Simulation summary

Formula  Symmetry  System  Theory  Lowest q = 0 optical phonon frequency ν$_{opt}$ (minus sign if imaginary) [cm-1]
WZ indium phosphide  -  uniaxial strain ε = +3% along [0001]  Vashishta (force field)  75.58
calcium hafnium sulfide  P3m1  fixed SrHfS$_3$ cell  PET-MAD-S 1.6 (machine-learned potential)  80.71
ordered Ga$_{0.75}$Al$_{0.25}$P$_{0.875}$As$_{0.125}$  P3m1  -  PET-OMat-S (machine-learned potential)  37.27
B2 nickel monoaluminide  -  (110)-plane biaxial strain: +1.6%, cell clamped out of plane  EAM (force field)  298.0